Simulation summary

Crystal & System & Method & Remark & Core-level Hf 4f7/2 binding-energy shift (relative to the substrate's own line) [eV] & Initial-state part of the Hf 4f7/2 shift (relative to the substrate's own line) [eV] & Final-state (screening) part of the Hf 4f7/2 shift (relative to the substrate's own line) [eV] \\
\hline
clean (001) face of HfO$_2$ in the monoclinic phase & surface Hf atom (bonded to 4 O, and to 2 F of the adsorbate; 0.8 Å below the adsorbate-free surface's top heavy atom) beside reacted SiF4 (split into F3Si (on Hf and O) and F (on Hf)), coverage 0.95 per nm² & r²SCAN ΔSCF on r²SCAN+rVV10 geometries & its lab check passed, but had no case like this; the surface is metastable, as it has a lower form; other products may be lower; less sure for a transition metal in a compound & 0.31 & -0.02 & 0.33 \\